S on O's site in HfZrO4 (Pc) (polar orthorhombic phase, Hf and Zr in alternate (001) planes, charge -1, spin 1/2, on the O site with 1 Hf and 2 Zr at a mean 2.11 Å, about C1 symmetry, nucleus: Zr with 6 O at 2.10 to 2.38 Å and 1 S at 2.37 Å, with the most spin) was studied in DD-PBE0 on HSE06 geometries (remark: hardly checked against measurements for such a metal; the orbital term is left out, and may be large; the isotropic part lacks core polarization), where its ⁹¹Zr anisotropic hyperfine coupling constant b (A∥ = a + 2b) equals 11.0 MHz.